DFT results

PdTl2Cl6 in #225 by r2SCAN+SOC -> volume 26.2 Å³ per atom
Kr (krypton) in #223, under an applied pressure of 1.5 GPa by r2SCAN+D3(BJ) -> volume 38.6 Å³ per atom